Within r2SCAN meta-GGA, CuIrBa2O6 in Fm-3m, cubic is found to have a volume per atom of 13 Å³ per atom.

Within PET-OMat-S (machine-learned potential), PdRu3Ti8 in P4/mmm, tetragonal (remark: without LO-TO splitting) is found to have a highest Γ-point phonon frequency of 329 1/cm.

FeCuBr2I2 in P1, triclinic ((001) in-plane biaxial strain of -1%) was studied in HSE03, where its magnetization M equals 0.0 Bohr magnetons per atom.

TaOF2 in P4/mmm, tetragonal was studied in RPA@r2SCAN, where its E_form equals -2.8 eV atom⁻¹.

Within PET-OMAD-S (machine-learned potential), BaLuP2O8 in P-3m1 (-2% biaxial strain in the (0001) plane) is found to have a total energy per atom referenced to zero strain of 5.030 meV per atom and a mean biaxial stress (tension positive) of -2.679 GPa.

laitakarite (Bi4Se3) ((10-10) in-plane biaxial strain of -2%) was studied in r2SCAN+D3(BJ), where its lattice parameter c equals 39.97 Å, its mass density equals 8.503 g/cc, its mean NN distance equals 2.934 Å, its distance from bismuth to the closest atom in its first coordination shell equals 2.869 Å, its maximum first-shell Bi–neighbour separation r_max equals 3.078 Å and its out-of-plane strain normal to (10-10) equals 1.725 %. Experiment gives unstrained Bi4Se3 (laitakarite type, R-3m) a = 4.27, c = 39.97 Å.

SnGeSSe3 in P3m1, trigonal ((0001) plane strained biaxially by +2.4%, remaining dimensions unchanged) was studied in SevenNet-0+D3(BJ) (machine-learned potential), where its total energy per atom referenced to zero strain equals 10.26 meV per atom and its mean biaxial stress (tension positive) equals 2.706 GPa.

Within BEEF-vdW, Ni2Co2Hf3Si5 in Pmm2, orthorhombic is found to have a volume per atom of 16 Å³ per atom.

Within rVV10, In2Rh4HfSi in P4/mmm, tetragonal ((001) plane strained biaxially by +2%, remaining dimensions unchanged) is found to have a calculated bandgap of 0.0 eV.

Co3WSi5 in I-4m2, tetragonal ((001) in-plane biaxial strain of -0.8%) was studied in PET-MAD-S 1.6 (machine-learned potential), where its volume per atom equals 13 Å³ per atom.

AlKSiO4 in I-4, tetragonal was studied in r2SCAN meta-GGA, where its m_e* equals 0.51 m0.

AgAu2Y3Cd2Mg in Ama2, orthorhombic was studied in HISS (remark: doubtful: it includes the strain energy of another functional's geometry), where its energy measured from that of the Amm2 ordering with an unlike-pair fraction of 67% equals 2.676 meV per atom.

MgHg4S3Se2 in R3m was studied in DFT (PBEsol), where its B_0 equals 55 GPa.

MgTcF6 in R-3 was studied in r2SCAN meta-GGA (remark: doubtful: two programs disagree under PBEsol), where its volume per atom equals 13 Å³ per atom.

Pb3S2Te in C2/m, monoclinic (C2/m configuration) was studied in r2SCAN meta-GGA (remark: doubtful), where its direction-averaged hole mass m_h (harmonic mean) equals 0.146 m0.

CrMg6 in Fm-3m was studied in PET-OMat-S (machine-learned potential) (remark: not the ground state), where its E_form equals 0.3 eV atom⁻¹.